DFT results

[optB88-vdW] RbNbS3 (Cmc2_1), (010) slab, film thickness 6.1 Å: ionization energy = 4.53 eV
[r2SCAN] LaVO4 (P4/nbm), (100) slab, film thickness 11.5 Å: ionization energy = 7.24 eV
[HSE06] SnGe2 (Imma), (001) slab, 12.0 Å layer with hydrogen surface passivation: ionization energy = 4.51 eV
[PBEsol] In3GaTeSe3, sheet (remark: doubtful): ionization energy = 5.78 eV
[r2SCAN+D4] CuTeSeCl (P2_1/c), isolated sheet, 3 ML: ionization energy = 5.42 eV
[PBEsol] Pt2S3Se, neutral S-on-Se antisite (S_Se) in a sheet, supercell of 36 atoms (remark: doubtful): ionization energy = 6.09 eV
[HSE06] Tl2PtCl4Br2 (I4/mmm), (101) slab, film thickness 5.7 Å: ionization energy = 7.39 eV
[LDA] RbNaTlBi (R3m), (11-20) slab, film thickness 5.3 Å: ionization energy = 2.18 eV
[r2SCAN+D3(BJ)-ATM+SOC] K3BAs2 (C2/c), (110) slab, film thickness 19.0 Å: ionization energy = 2.97 eV
[r2SCAN+D3(BJ)] HfSnS4 (Pmc2_1), isolated sheet, layer number N = 1: ionization energy = 6.92 eV
[r2SCAN+D3(BJ)-ATM] Rb4IrO4 (I4/m), (100) surface, 12.2 Å film (remark: not the ground state): ionization energy = 1.34 eV
[r2SCAN+rVV10] ZrS2I2, isolated sheet: ionization energy = 6.36 eV
[r2SCAN+rVV10] VNICl3 (P-1), sheet, 2 layers: ionization energy = 6.78 eV
[SG4] Zn2SeTe (Cm), (010) slab, film thickness 6.2 Å: ionization energy = 5.34 eV
[rMS-RPBEl] CaSnTeO6 (P312), (11-20) slab, film thickness 10.6 Å: ionization energy = 6.83 eV
[r2SCAN+rVV10] CdHg2S3 (Imm2), (100) slab, film thickness 12.4 Å: ionization energy = 5.94 eV